corundum-type In2O3 in R-3c by PBEsol -> calculated band gap 1.1 eV [experiment: optical gap 3.7 eV (corundum (α))]
SiGe in Ama2 by PBEsol -> volume 21 Å³/atom
Sr2GaTaO6 (100) surface in I4/m, 8.3 Å thick film by PBEsol -> calculated band gap 3.1 eV
AlAs, (001) film, about 8 Å thick, with In for the outermost Al by PW91 -> work function 4.3 eV
monoclinic MoTe2, 2D form, 1 ML by PBE+D3(BJ) -> mean distance to the nearest neighbour 2.730 Å, height between the outermost atoms 4.139 Å, lattice constant a 3.374 Å, lattice constant b 6.353 Å
Li2Te, (111)-oriented film, ~11 Å thick, outermost Li replaced by Na by HSE03 -> calculated smallest direct gap 1.999 eV
alpha-NaAlO2, Pb-on-Al substitution (Pb_{Al}), biaxially strained by +1.2% in the ordered crystal's own (0001) plane, 1 out of 7 by rSCAN -> calculated widest gap near the Fermi level 2.420 eV, calculated gap between filled and empty levels 0.186 eV
Rb3B2Ta3O12 in P-62m by SevenNet-l3i5+D3(BJ) (machine-learned potential) -> bulk modulus 159 GPa